HSE06 run on SnZrS4, sheet finished: calculated VBM–CBM gap = 1.10 eV
PBE0@PBE run on orthorhombic indium monosulfide (Pnnm) finished: calculated VBM–CBM gap = 2.14 eV; vs measured: band gap 2.07 eV (orthorhombic, 4.2 K)
PBE run on NbSSe, sheet finished: calculated VBM–CBM gap = 0.00 eV
PBE run on tetragonal ZnPdSrGe2 (I-4m2), uniaxial strain ε = +1.5% along [100] finished: calculated VBM–CBM gap = 0.00 eV
HSE06@PBE run on orthorhombic Rb2Se5 (P212121) finished: calculated VBM–CBM gap = 1.85 eV
HSEsol run on monoclinic ordered PbS0.5Te0.5 (C2/m) finished: calculated VBM–CBM gap = 0.85 eV
HSE06 run on tin(IV) selenide, sheet, with the lattice vectors of WSe2 finished: calculated VBM–CBM gap = 0.00 eV
LDA run on CuSbPCl (P3m1) finished: calculated VBM–CBM gap = 0.39 eV